- diffusion of the interstitial N along the coincidence interface of Al3Sc(111) with O-terminated α-quartz SiO2(0001), matched at 3:4 surface cells, rotated by 30°, SiO2 strained by 1.7% and 1.7%: GGA-PBEsol (remark: the same calculation in r2SCAN missed its lab check; an idealized interface; a lower structure may exist) migration barrier (along [10-1]) 1.57 eV, migration barrier (along [-12-1]) 1.57 eV, migration barrier in the easiest direction minus the bulk's 0.47 eV, migration barrier in the easiest direction minus the bulk's, plus the segregation energy -1.10 eV
- molybdenum monocarbide (MoC) in P-6m2, interstitial Pd (Pd_{i}) diffusion: r²SCAN (remark: not checked against measurements) migration barrier (within the (001) plane) 1.71 eV, migration barrier (in all three dimensions) 3.00 eV, solution energy at the highest saddle (against bulk Pd) 11.26 eV, energy of the true interstitial above the lowest form, where it takes a host atom's site 0.98 eV, migration barrier as a true interstitial, never resting on a host atom's site 2.43 eV